First-principles data

Q: What does MEAM (force field) give for the (100) facet of Co-Cu compound CoCu2 (#12) (t_film = 18.4 Å)?
A: The surface energy is 1.49 J m-2.

Q: What does rev-vdW-DF2 give for the (001) surface of HfTa2C3 (I4/mmm) (20.2 Å film) (remark: doubtful: it includes the strain energy of another functional's geometry)?
A: The surface energy is 1.98 J m-2.

Task: estimate the PBEsol result for the (110) surface of YPtZn (I4mm) (9.9 Å film).
Answer: surface energy 0.97 J m-2

Q: What does SevenNet-0+D3(BJ) (machine-learned potential) give for the (001) GeSiO4 surface (#113) (t_film = 11.1 Å)?
A: The surface energy is 2.67 J m-2.

Task: estimate the MACE-MPA-0 (machine-learned potential) result for the (110) facet of Mg3ZnO4 (magnesium zinc oxide) (#123) (t_film = 6.4 Å).
Answer: surface energy 0.75 J m-2

Task: estimate the r2SCAN+rVV10 result for the (100) facet of HfVSi (hafnium vanadium silicide) (#129) (t_film = 9.1 Å) (remark: doubtful: it includes the strain energy of another functional's geometry).
Answer: surface energy 3.03 J m-2

Task: estimate the PBEsol result for the (11-20) facet of WMoN2 (tungsten molybdenum nitride) (#187) (t_film = 5.7 Å).
Answer: surface energy 2.17 J m-2

Task: estimate the LDA result for the (11-20) facet of CaPbS2 (calcium lead sulfide) (#166) (t_film = 4.1 Å) (remark: doubtful: it includes the strain energy of another functional's geometry).
Answer: surface energy 0.56 J m-2

Q: What does PBE give for the (0001) TaGeSi surface (#153) (t_film = 4.4 Å) (remark: doubtful: it includes the strain energy of another functional's geometry)?
A: The surface energy is 1.82 J m-2.

Task: estimate the r2SCAN result for the (010) Ta2CSe surface (#44) (t_film = 4.8 Å) (remark: doubtful: it includes the strain energy of another functional's geometry).
Answer: surface energy 2.20 J m-2

Task: estimate the PBE result for the (111) facet of Pt-Au compound Pt3Au (#221) (t_film = 11.6 Å).
Answer: surface energy 1.22 J m-2

Task: estimate the PET-OMAD-S (machine-learned potential) result for the (110) rock salt indium nitride surface (t_film = 10.0 Å).
Answer: surface energy 1.65 J m-2

Task: estimate the PBE result for the (010) CoNiGeSi surface (#31) (t_film = 5.3 Å) (remark: doubtful: it includes the strain energy of another functional's geometry).
Answer: surface energy 1.90 J m-2

Task: estimate the PBE result for the (11-20) facet of ZrTiC2 (zirconium titanium carbide) (#166) (t_film = 6.4 Å).
Answer: surface energy 3.08 J m-2

Task: estimate the PBE result for the (11-20) facet of In2GaAs3 (indium gallium arsenide) (#156) (t_film = 6.4 Å).
Answer: surface energy 0.49 J m-2

Task: estimate the PBE result for the (100) facet of Co-Cu compound CoCu (#12) (t_film = 8.2 Å).
Answer: surface energy 1.53 J m-2

Q: What does PBE+D3 give for the (11-20) facet of Cu2InAlO4 (copper indium aluminum oxide) (#164) (t_film = 6.1 Å) (remark: doubtful: it includes the strain energy of another functional's geometry)?
A: The surface energy is 0.93 J m-2.

Q: What does PET-OMat-S (machine-learned potential) give for the (010) facet of In3GaN4 (indium gallium nitride) (#8) (t_film = 6.9 Å)?
A: The surface energy is 1.24 J m-2.

Task: estimate the WC result for the (100) SnSi2CGe2 surface (#119) (t_film = 5.5 Å) (remark: doubtful: it includes the strain energy of another functional's geometry).
Answer: surface energy 0.72 J m-2

Q: What does PBEsol give for the (010) β-gallium(III) selenide surface (t_film = 17.5 Å)?
A: The surface energy is 0.41 J m-2.

Q: What does r2SCAN give for the (010) beta-gold monoselenide surface (t_film = 7.5 Å) (remark: doubtful: it includes the strain energy of another functional's geometry)?
A: The surface energy is 0.85 J m-2.

Task: estimate the WC result for the (11-20) C3Si5 surface (#160) (t_film = 7.9 Å) (remark: doubtful: it includes the strain energy of another functional's geometry).
Answer: surface energy 1.70 J m-2

Task: estimate the LDA result for the (010) WSiGe surface (#59) (t_film = 16.1 Å) (remark: doubtful: it includes the strain energy of another functional's geometry).
Answer: surface energy 2.32 J m-2

Q: What does LDA give for the (11-20) In4NP2As surface (#160) (t_film = 6.1 Å) (remark: doubtful: it includes the strain energy of another functional's geometry)?
A: The surface energy is 0.73 J m-2.